Computed values

| formula | symmetry | case | functional | result |
|---|---|---|---|---|
| NiTi5Nb18O36 | P3 | - | r²SCAN+U | G 73 GPa; Young's modulus of elasticity 189 GPa |
| Cu7Au6 | R-3m | - | r²SCAN | bulk modulus K 150 GPa |
| Nb15AgB16 | Cmm2 | (010) face | r²SCAN | surface energy per unit area 3.01 J/m^2 |
| LaNi2GeSb | P4/nmm | (103) surface, no spin | r²SCAN | surface energy per unit area 1.17 J/m^2 |
| Ta4GaC3 | P63/mmc | - | r²SCAN | bulk modulus K 254 GPa |
| CaHfN2 | R-3m | (10-14) face | r²SCAN+rVV10 | EA (semi-local DFT) 2.71 eV; ionization potential (semilocal DFT) 3.54 eV |
| Ni(ClO4)2 | R-3 | scheme: MBD-FI, parts: layers | HSE06+MBD-FI (on r²SCAN+U+rVV10's structures) | exfoliation energy at the HSE06+MBD-FI level 5.4 meV Å⁻² |
| FeCo3 | Pm-3m | dilute As solute | r²SCAN | As solution enthalpy 0.18 eV; As dissolution enthalpy under solute-saturated conditions 0.60 eV; As solute misfit volume ΔV 2.1 Å3 |